DFT results

slab model of the orthorhombic Pbcn HfO2 (101) surface (free-standing, 12 cation layers), 4.9 x 5.7 x 5.2 Å reference cell for hkl, uncovered surfaces
functional: r²SCAN+rVV10
remark: not checked against measurements; the k-mesh can miss a band edge
ionization energy averaged over both surfaces: 6.76 eV
average electron affinity (EA) of the top and bottom surfaces: 2.34 eV
computed band-gap energy (counting any surface states): 4.42 eV

slab model of the orthorhombic Pbcn ZrO2 (001) surface (free-standing, 6 cation layers), 5.0 x 5.6 x 5.2 Å reference cell for hkl, uncovered surfaces
functional: HSE06 on r²SCAN+rVV10 geometries
remark: not checked against measurements; the Pbcn crystal isn't quite a minimum; the film left that phase as it relaxed, and what it became depends on the search; the k-mesh can miss a band edge
ionization energy averaged over both surfaces: 8.41 eV
average electron affinity (EA) of the top and bottom surfaces: 3.39 eV
computed band-gap energy (counting any surface states): 5.02 eV

unsupported (011) nanosheet comprising 3 cationic layers of orthorhombic Pca21-Hf0.5Zr0.5O2, polar c axis, alternating Hf/Zr layers, bare surfaces named for the polarization before relaxation
functional: HSE06 on r²SCAN+rVV10 geometries
remark: not checked against measurements; the film left that phase as it relaxed, and what it became depends on the search; the k-mesh can miss a band edge
surface ionization energy at the positive end of the polarization: 6.85 eV
ionization potential (IP) of the negative polar face: 8.38 eV
depth of the conduction band minimum below the vacuum level of the positive polar face: 1.71 eV
electron affinity (negative polarization face): 3.25 eV
computed band-gap energy (counting any surface states): 5.13 eV